Computed values

* Bi4S3OTe2 (C222): SevenNet-l3i5 (machine-learned potential) (remark: doubtful: the cell and its end members may not have kept one structure) energy of mixing from Bi2O2Te and Bi2S2Te in the I4/mmm structure 41.89 meV/atom